Computed values

Compound, Symmetry, Case, Method, Result
WSn, P6/mmm, in the unit cell of VSn, DFT-PBEsol, mean density of states in a window of roughly ±0.2 eV centred on EF 0.505 states/eV per atom; intraband plasma frequency ωp (isotropic average) 5.260 eV; intraband plasma frequency ωp (E ∥ ab) 4.705 eV; Drude plasma energy ħω_p along the c axis 6.223 eV; orientation-averaged ρλ product 11.57 10⁻¹⁶ Ω m²; (ρλ)_ab 13.65 10⁻¹⁶ Ω m²
IrOI2, Immm, -, HSE06+D3(BJ), mean density of states in a window of roughly ±0.2 eV centred on EF 0.348 states/eV per atom; avg. Fermi velocity vF 5.538 10⁵ m/s